DFT results

* β-gallium oxide, C_{O}–S_{O} pair, charge +1, spin 1/2, on the O site with 3 Ga at a mean 1.91 Å and the O site with 3 Ga at a mean 1.91 Å, about C1 symmetry, nucleus: S with 1 C at 1.75 Å and 2 Ga at 2.23 to 2.35 Å, part of the defect, 1.75 Å from the atom with the most spin: r2SCAN on HSE06 geometries (remark: this charge is never the stable one) quadrupole coupling constant (QCC) eQV_zz/h for sulfur-33 -22.3 MHz, site spin magnetisation (Voronoi-cell integration) 0.113 electrons
* wurtzite gallium nitride (space group P63mc, no. 186), Ca_{Ga}–S_{N} pair, charge +1, spin 1/2, about Cs symmetry, nucleus: S with 3 Ga at 2.23 to 2.24 Å and 1 Ca at 2.53 Å, part of the defect, 3.55 Å from the atom with the most spin: HSE06 quadrupole coupling constant (QCC) eQV_zz/h for sulfur-33 10.8 MHz, asymmetry of the EFG tensor 0.13, site spin magnetisation (Voronoi-cell integration) 0.004 electrons, p-projected spin magnetization within the atom's PAW sphere 0.003 electrons
* α-quartz silica (space group P3221, no. 154), P_{Si}–S_{O} pair, charge 0, spin 1/2, about C1 symmetry, nucleus: S with 1 Si at 2.06 Å and 1 P at 2.23 Å, part of the defect, 2.23 Å from the atom with the most spin: DD-PBE0 on HSE06 geometries (remark: this charge is never the stable one) quadrupole coupling constant (QCC) eQV_zz/h for sulfur-33 24.8 MHz, site spin magnetisation (Voronoi-cell integration) 0.354 electrons
* monoclinic hafnium oxide, S_{O}–Ta_{Hf} pair, charge 0, spin 1/2, on the O site with 3 Hf at a mean 2.08 Å, about C1 symmetry, nucleus: S with 1 Ta at 2.32 Å, 2 Hf at 2.38 to 2.53 Å and 1 O at 2.66 Å, part of the defect, 2.32 Å from the atom with the most spin: DD-PBE0 on HSE06 geometries (remark: the sign means little, as η is near 1) quadrupole coupling constant (QCC) eQV_zz/h for sulfur-33 -6.70 MHz
* B4 zinc oxide, S_{O} center, charge +1, spin 1/2, about C1 symmetry, nucleus: S with 4 Zn at 2.26 to 2.28 Å, part of the defect and with the most spin: r2SCAN on HSE06 geometries (remark: this charge is never the stable one; not fully relaxed; probably depends on the cell's size; sensitive to the k-mesh) quadrupole coupling constant (QCC) eQV_zz/h for sulfur-33 -5.80 MHz, site spin magnetisation (Voronoi-cell integration) 0.102 electrons
* c-silicon, S_{Si}–S_{Si} pair, charge +1, spin 1/2, about D3d symmetry, nucleus: S with 3 Si at 2.29 to 2.30 Å, part of the defect, 2.29 Å from the atom with the most spin, mean of 2 alike: PBEsol on HSE06 geometries (remark: probably depends on the cell's size; sensitive to the k-mesh) quadrupole coupling constant (QCC) eQV_zz/h for sulfur-33 26.5 MHz, site spin magnetisation (Voronoi-cell integration) 0.022 electrons
* wurtzite aluminum nitride (space group P63mc, no. 186), S_{N}–Ti_{Al} pair, charge +1, spin 1/2, about Cs symmetry, nucleus: S with 3 Al at 2.21 Å and 1 Ti at 2.36 Å, part of the defect, 2.36 Å from the atom with the most spin: HSE06 quadrupole coupling constant (QCC) eQV_zz/h for sulfur-33 0.90 MHz, asymmetry of the EFG tensor 0.69, site spin magnetisation (Voronoi-cell integration) 0.022 electrons, local s-channel spin population (PAW-sphere projection) -0.002 electrons, p-projected spin magnetization within the atom's PAW sphere -0.007 electrons, d-projected spin magnetization within the atom's PAW sphere 0.009 electrons
* 4H-silicon carbide (space group P63mc, no. 186), S_{C}–V_{Si} pair, 4H polytype, charge 0, spin 1, on the hexagonal site of C and the hexagonal site of Si, about Cs symmetry, nucleus: S with 3 Si at 2.16 to 2.17 Å, part of the defect, 3.04 Å from the atom with the most spin: r2SCAN on HSE06 geometries quadrupole coupling constant (QCC) eQV_zz/h for sulfur-33 11.4 MHz, site spin magnetisation (Voronoi-cell integration) 0.023 electrons